Compound & System & Functional & Remark & Result \\
\hline
SiBr$_{3}$CH$_{3}$(ads) → SiBr$_{2}$CH$_{3}$(ads) + Br(ads) on Si-terminated Mo$_{5}$Si$_{3}$(110) & - & rev-vdW-DF2 & not checked against measurements; an adsorbed state has a lower form, perhaps behind a barrier & reaction energy (each species adsorbed separately) -1.65 eV \\
AlI$_{3}$(ads) → AlI$_{2}$(ads) + I(ads) on Al-terminated NiAl(100) & - & r2SCAN+rVV10//rev-vdW-DF2 & this method puts whole depositions too far uphill; an adsorbate has partly split & reaction energy (each species adsorbed separately) -0.33 eV \\
N$_{2}$H$_{4}$(ads) → NH$_{2}$NH(ads) + H(ads) on Ru(0001) at a CH$_{2}$CHCH$_{2}$ precoverage of 2.9 nm⁻² & 1.02 nm² of surface per periodic cell & rev-vdW-DF2 & not checked against measurements & reaction energy (each species adsorbed separately) -0.86 eV \\
the reaction Ni(PF3)2* → Ni(PF3)* + PF3* on Ni-terminated δ-Ni2Si(100) (axes b < a < c) & - & optB88-vdW//rev-vdW-DF2 & this method puts whole depositions too far uphill & reaction energy (each species adsorbed separately) -1.05 eV \\
(001)-(2×1) surface of Ge, clean away from the reaction site & reaction GeH2* → GeH* + H* (decomposition of an adsorbed fragment; the group's H moves to a surface Ge atom that is bonded to its site) bridging neighbouring atoms of two dimers in one row (Ge and Ge), cell cross-section 2.56 nm² parallel to the surface & rev-vdW-DF2//r2SCAN+rVV10 & not checked against measurements; other bonds change too; the surface rearranged as it relaxed & reaction energy -0.44 eV \\
H-terminated Si(100)-(2×1) (one H per dimer atom) & etch step (*Si)2(*SiH)SiH + F2(g) → (*Si)(*SiH)SiHF + *SiF (F2 breaking the Si-Si back bond; doped with P; P in place of a subsurface Si, two bonds from the site), computational cell spanning 1.18 nm² in the surface plane & RPBE//r2SCAN+rVV10 & not checked against measurements; a state is metallic, and so sensitive to the k-mesh & reaction energy (from the separated reactants to the product, at the best site found) -5.99 eV \\
amorphous SiO$_{2}$ with one OH group per six Si atoms (Si$_{36}$O$_{75}$H$_{6}$ model) & reaction Si-O + HBr → Si-Br + H-O of one molecule with one Si-O bond, a single typical 1.61 Å bond between the attacked Si (bound to 4 O) and the leaving O (bound to 2 Si, bond angle 170°) & r2SCAN+rVV10 & this method missed its lab check on reaction energies; the glass is a bond-switching model; the attacked bond doesn't fully break & reaction energy (from the free gas and the empty glass, negative if favourable) 1.27 eV \\
CH$_{3}$OH* → CH$_{3}$O* + H* on Mo(321) precovered with 6.3 I/nm² & 1.11 nm² of surface per periodic cell & RPBE//rev-vdW-DF2 & not checked against measurements & reaction energy (each species adsorbed separately) -0.99 eV \\